DFT results

We ran DFT-r2SCAN on the AuCuSn₂(11-20) surface (space group P-6m2) (8.5 Å thick film) and found that its density of states within about 0.2 eV of the Fermi energy is 0.344 states/eV per atom.
We ran DFT-r2SCAN on the C₃Nb₂Ta(010) surface (space group Immm) (6.7 Å thick film) (remark: doubtful: the k-mesh, or the interpolation on it, may be too coarse) and found that its density of states within about 0.2 eV of the Fermi energy is 0.372 states/eV per atom.
When NbSe₂ (space group P6₃/mmc) is calculated with RPBE, the density of states within about 0.2 eV of the Fermi energy is 0.901 states/eV per atom.
When the (111) surface of Cu (space group Fm-3m) (12.4 Å film) is calculated with PW91, the density of states within about 0.2 eV of the Fermi energy is 0.311 states/eV per atom.
We ran DFT-PBEsol on the CoMn(11-20) surface (space group P-6m2) (6.1 Å thick film) (remark: doubtful) and found that its density of states within about 0.2 eV of the Fermi energy is 1.997 states/eV per atom.
When the hexagonal close-packed Ni(0001) surface (12.1 Å thick film) is calculated with WC, the density of states within about 0.2 eV of the Fermi energy is 1.984 states/eV per atom, the spin polarization near the Fermi level is -82.60 % and the largest atomic spin magnetic moment is 0.695 μB.
We ran PW91 on the CoFeNi₂(110) surface (space group Pmmm) (4.0 Å thick film) and found that its density of states within about 0.2 eV of the Fermi energy is 1.006 states/eV per atom, its spin polarization near the Fermi level is -62.30 % and its largest atomic spin magnetic moment is 2.905 μB.
When the Ni₂Pt(010) surface (space group P2₁/m) (6.7 Å thick film) is calculated with DFT-PBEsol, the density of states within about 0.2 eV of the Fermi energy is 1.716 states/eV per atom, the spin polarization near the Fermi level is -70.07 % and the largest atomic spin magnetic moment is 0.867 μB.
We ran DFT-PBE on the Al₂Ti(001) surface (space group I4₁/amd) (18.1 Å thick film) and found that its density of states within about 0.2 eV of the Fermi energy is 0.433 states/eV per atom.
When a (001) slab of MoSi₂ (thickness ≈ 8 Å) is calculated with DFT-PBEsol, the density of states within about 0.2 eV of the Fermi energy is 0.487 states/eV per atom.
We ran DFT-PBEsol on the (001) surface of Zr2TiN3 (space group Immm) (9.4 Å film) and found that its density of states within about 0.2 eV of the Fermi energy is 0.447 states/eV per atom.
We ran DFT-PBEsol on a (001) slab of Mo (t ≈ 11 Å, outermost Mo atoms replaced with Ti) and found that its density of states within about 0.2 eV of the Fermi energy is 0.957 states/eV per atom.
When a (110) slab of AgAl₂Cu (t ≈ 8 Å, outermost Ag atoms replaced with Au) is calculated with DFT-PBE (remark: doubtful), the density of states within about 0.2 eV of the Fermi energy is 0.340 states/eV per atom.
We ran rSCAN on A7 Sb (remark: doubtful) and found that its density of states within about 0.2 eV of the Fermi energy is 0.069 states/eV per atom.
We ran DFT-PBE on the orthorhombic FeTe₂(001) surface (9.7 Å thick film) (remark: doubtful) and found that its density of states within about 0.2 eV of the Fermi energy is 0.855 states/eV per atom.
We ran DFT-r2SCAN on ordered W₀.₅Mo₀.₅Si₂ (space group Cmmm) and found that its density of states within about 0.2 eV of the Fermi energy is 0.069 states/eV per atom.
When the C₃NbTa₂(010) surface (space group Immm) (9.0 Å thick film) is calculated with DFT-PBE, the density of states within about 0.2 eV of the Fermi energy is 0.344 states/eV per atom.
We ran DFT-PBEsol on the CoRuSi₂(001) surface (space group P2₁) (9.1 Å thick film) and found that its density of states within about 0.2 eV of the Fermi energy is 0.469 states/eV per atom.
We ran DFT-PBE on the NiRuSi₂Zr(100) surface (space group I-4m2) (7.7 Å thick film) and found that its density of states within about 0.2 eV of the Fermi energy is 0.763 states/eV per atom.
We ran DFT-r2SCAN on the Ag₂HgSr(001) surface (space group Cmcm) (15.1 Å thick film) and found that its density of states within about 0.2 eV of the Fermi energy is 0.411 states/eV per atom.
We ran DFT-r2SCAN on a two-dimensional crystal of CdI2-type Br₂Fe (space group P-3m1) (3 monolayers) and found that its density of states within about 0.2 eV of the Fermi energy is 0.817 states/eV per atom, its spin polarization near the Fermi level is -100 % and its largest atomic spin magnetic moment is 3.577 μB.
When the C54 Si₂Ti(001) surface (space group Fddd) (10.6 Å thick film) is calculated with r²SCAN+D3(BJ), the density of states within about 0.2 eV of the Fermi energy is 0.530 states/eV per atom.
When L10 CuNi is calculated with DFT-PBE (remark: doubtful), the density of states within about 0.2 eV of the Fermi energy is 1.121 states/eV per atom.
We ran PBE+D3(BJ) on BiBrHgZn (space group P3m1) and found that its density of states within about 0.2 eV of the Fermi energy is 0.197 states/eV per atom.